Computed values

At the HSE06 level, a nitrogen–hydrogen defect pair (N_O–H_i) in MgO (Fm-3m) (charge +1, spin 1/2, about Cs symmetry, nucleus: Mg with 1 H at 1.94 Å, 5 O at 1.96 to 2.14 Å and 1 N at 2.29 Å, 2.29 Å from the atom with the most spin, mean of 2 alike) (remark: the isotropic part lacks core polarization) shows an isotropic ²⁵Mg hyperfine coupling a of 2.65 MHz and an axial ²⁵Mg hyperfine coupling b (A∥ = a + 2b) of -0.63 MHz.

At the HSE06 level, B on C's site next to Mg on Si's site in 4H-SiC (P63mc) (4H polytype, charge 0, spin 1/2, on the hexagonal site of Si and the quasi-cubic site of C, about C1 symmetry, nucleus: Mg with 3 C at 2.05 to 2.15 Å and 1 B at 2.29 Å, part of the defect, 2.15 Å from the atom with the most spin) (remark: this charge is never the stable one; the isotropic part lacks core polarization) shows an isotropic ²⁵Mg hyperfine coupling a of 12.5 MHz and an axial ²⁵Mg hyperfine coupling b (A∥ = a + 2b) of -3.29 MHz.

At the PBEsol on HSE06 geometries level, a magnesium–magnesium defect pair (Mg_Ga–Mg_Ga) in wurtzite GaN (charge -1, spin 1/2, about Cs symmetry, nucleus: Mg with 4 N at 2.01 to 2.10 Å, part of the defect, 2.1 Å from the atom with the most spin) (remark: the isotropic part lacks core polarization) shows an isotropic ²⁵Mg hyperfine coupling a of 2.66 MHz and an axial ²⁵Mg hyperfine coupling b (A∥ = a + 2b) of -0.82 MHz.

According to PBEsol on HSE06 geometries, Mg on Si's site next to interstitial Na in α-quartz SiO2 (P3221) (charge 0, spin 1/2, about C1 symmetry, nucleus: Mg with 4 O at 1.82 to 1.97 Å, part of the defect, 1.97 Å from the atom with the most spin) (remark: the isotropic part lacks core polarization) has an isotropic ²⁵Mg hyperfine coupling a of 3.24 MHz and an axial ²⁵Mg hyperfine coupling b (A∥ = a + 2b) of 0.16 MHz.